Within r2SCAN+rVV10 with HSE06 band edges, Hf<sub>5</sub>Te<sub>4</sub>(100) on top of CaF<sub>2</sub>(110) (remark: this method failed a lab check: a barrier's change between two metals on one substrate) is found to have an electron barrier of 1.93 eV and a hole barrier of 7.56 eV. TmIn<sub>3</sub>(111) on top of NiBr<sub>2</sub>(0001) was studied in r2SCAN+rVV10 with HSE06 band edges (remark: this method failed a lab check: a barrier's change between two metals on one substrate; 4f levels left out), where its electron barrier equals 1.06 eV and its hole barrier equals 2.22 eV. Pb on CdSe(10-10) was studied in r2SCAN with HSE06 band edges (remark: this method failed a lab check: a barrier's change between two contacts on one III–V crystal; this method failed a lab check: a barrier's change between two nitrides or other such compounds on Si or Ge), where its electron barrier equals -0.171 eV and its hole barrier equals 1.59 eV. Within r2SCAN with HSE06 band edges, the AlP(001)/MoSi<sub>2</sub> interface (remark: this method failed a lab check: a barrier's change between two contacts on one III–V crystal; this method failed a lab check: a barrier's change between two nitrides or other such compounds on Si or Ge) is found to have an electron barrier of 0.734 eV and a hole barrier of 1.52 eV. NbRh<sub>3</sub>(100) on top of ZrSe<sub>2</sub>(0001) was studied in r2SCAN+rVV10 with HSE06 band edges (remark: this method failed a lab check: a barrier's change between two metals on one substrate), where its electron barrier equals 0.156 eV and its hole barrier equals 0.689 eV. NiB(110) on top of CaWO<sub>4</sub>(001) was studied in r2SCAN+rVV10 with HSE06 band edges (remark: this method failed a lab check: a barrier's change between two metals on one substrate), where its electron barrier equals 1.17 eV and its hole barrier equals 4.41 eV. P63/mmc AuSn(10-10) on P-3m1 BaMg2P2(10-11) was studied in r2SCAN+rVV10 with HSE06 band edges (remark: this method failed a lab check: a barrier's change between two metals on one substrate), where its electron barrier equals 0.705 eV and its hole barrier equals 1.05 eV. LuIr<sub>2</sub>(110) on top of rhombohedral LaAlO<sub>3</sub>(11-20) was studied in r2SCAN+rVV10 with HSE06 band edges (remark: this method failed a lab check: a barrier's change between two metals on one substrate), where its electron barrier equals 2.07 eV and its hole barrier equals 3.17 eV. FeCo(110) on top of Ba<sub>2</sub>MgWO<sub>6</sub>(110) was studied in r2SCAN+rVV10 with HSE06 band edges (remark: this method failed a lab check: a barrier's change between two metals on one substrate), where its electron barrier equals 0.627 eV and its hole barrier equals 3.66 eV. RhSi(100) on top of KBr(100) was studied in r2SCAN+rVV10 with HSE06 band edges (remark: this method failed a lab check: a barrier's change between two metals on one substrate), where its electron barrier equals 2.07 eV and its hole barrier equals 3.45 eV. P-3m1 SiTe2(0001) on R-3m RbYS2(10-14) was studied in r2SCAN+rVV10 with HSE06 band edges (remark: this method failed a lab check: a barrier's change between two metals on one substrate), where its electron barrier equals 2.54 eV and its hole barrier equals 0.676 eV. V(110) on top of Cu<sub>2</sub>WS<sub>4</sub>(001) was studied in r2SCAN+rVV10 with HSE06 band edges (remark: this method failed a lab check: a barrier's change between two metals on one substrate), where its electron barrier equals 1.20 eV and its hole barrier equals 1.10 eV. Within r2SCAN+rVV10 with HSE06 band edges, P63/mmc Mg(10-10) on Pmc21 InGaN2(100) [wurtzite (11-20)] (remark: this method failed a lab check: a barrier's change between two metals on one substrate) is found to have an electron barrier of 0.465 eV and a hole barrier of 1.13 eV. TmTl(100) on top of Ba<sub>2</sub>MgWO<sub>6</sub>(100) was studied in r2SCAN+rVV10 with HSE06 band edges (remark: this method failed a lab check: a barrier's change between two metals on one substrate; 4f levels left out), where its electron barrier equals 0.172 eV and its hole barrier equals 4.12 eV. Within r2SCAN+rVV10 with HSE06 band edges, a TaS<sub>2</sub> contact to monolayer SnS<sub>2</sub> (remark: this method failed a lab check: a barrier's change between two contacts, against spectra) is found to have an electron barrier of 1.09 eV and a hole barrier of 1.37 eV. ScGe<sub>2</sub>(010) on top of BaSiN<sub>2</sub>(010) was studied in r2SCAN+rVV10 with HSE06 band edges (remark: this method failed a lab check: a barrier's change between two metals on one substrate), where its electron barrier equals 3.71 eV and its hole barrier equals 0.427 eV. Within r2SCAN+rVV10 with HSE06 band edges, Ag(110) on top of Ca<sub>2</sub>V<sub>2</sub>O<sub>7</sub>(001) (remark: this method failed a lab check: a barrier's change between two metals on one substrate) is found to have an electron barrier of 0.681 eV and a hole barrier of 3.83 eV. Ta(100) on top of Zr<sub>3</sub>GeO<sub>8</sub>(001) was studied in r2SCAN+rVV10 with HSE06 band edges (remark: this method failed a lab check: a barrier's change between two metals on one substrate), where its electron barrier equals 1.20 eV and its hole barrier equals 4.52 eV. a CuZn(110) contact to monolayer MoSi<sub>2</sub>N<sub>4</sub> was studied in r2SCAN+rVV10 with HSE06 band edges (remark: this method failed a lab check: a barrier's change between two contacts, against spectra), where its electron barrier equals 0.864 eV and its hole barrier equals 1.51 eV. amorphous Hf<sub>0.5</sub>Sc<sub>0.5</sub>O<sub>1.27</sub>N<sub>0.32</sub>/4H-SiC was studied in r2SCAN with hybrid band edges (remark: a learned potential made the glass; this method failed a lab check: barrier for electrons), where its electron barrier equals 0.222 eV. Within r2SCAN+rVV10 with HSE06 band edges, YbIn(110) on top of TiO<sub>2</sub>(101) (I4<sub>1</sub>/amd) (remark: this method failed a lab check: a barrier's change between two metals on one substrate) is found to have an electron barrier of 0.0769 eV and a hole barrier of 3.52 eV. Within r2SCAN with HSE06 band edges, NbSi2 on InGaP2(110) (remark: this method failed a lab check: a barrier's change between two contacts on one III–V crystal; this method failed a lab check: a barrier's change between two nitrides or other such compounds on Si or Ge) is found to have an electron barrier of 0.850 eV and a hole barrier of 0.884 eV. Ti<sub>2</sub>O(01-11) on top of MgAs<sub>4</sub>(100), lattice match 2 was studied in r2SCAN+rVV10 with HSE06 band edges (remark: this method failed a lab check: a barrier's change between two metals on one substrate), where its electron barrier equals 0.834 eV and its hole barrier equals 0.568 eV. the AlGaAs<sub>2</sub>(110)/NiSi interface was studied in r2SCAN with HSE06 band edges (remark: this method failed a lab check: a barrier's change between two contacts on one III–V crystal; this method failed a lab check: a barrier's change between two nitrides or other such compounds on Si or Ge), where its electron barrier equals 0.870 eV and its hole barrier equals 0.869 eV.